Computed values

| Formula | Space group | Functional | Magnetic moment per atom [Bohr magnetons per atom] | measured |
|---|---|---|---|---|
| CsAgCuCl4 | P21/m, No. 11 | r2SCAN+rVV10 | 0.1 | - |
| Ce2Pt3ZnSi4 | P-4m2, No. 115 | r2SCAN meta-GGA | 0.0 | - |
| Ba2V(BO3)2 | C2/m, No. 12 | r2SCAN+U | 0.0 | - |
| FePd3 | R-3m, No. 166 | r2SCAN meta-GGA | 1.0 | FePd3 (phase not stated): saturation moment per atom = 1.09 μB (atomically ordered, extrapolated to 0 K and infinite field, magnetic induction) |
| CsMnIn2Br5 | I4/mcm, No. 140 | r2SCAN+U+rVV10 | 0.0 | - |
| AgTi2Te4 | P-1, No. 2 | r2SCAN+rVV10 | 0.0 | - |
| NaCrF6 | Pnma, No. 62 | r2SCAN+U | 0.1 | - |
| CsFe(CO3)2 | R-3 | r2SCAN+U | 0.0 | - |
| TiV2O4 | Fd-3m, No. 227 | r2SCAN+U | 0.0 | - |
| Sc2Zn3 | Cmcm, No. 63 | r2SCAN meta-GGA | 0.0 | - |
| Cs3Ir2O6 | R-3, No. 148 | r2SCAN meta-GGA | 0.0 | - |
| WNi6Rh2 | C2/m | r2SCAN meta-GGA | 0.4 | - |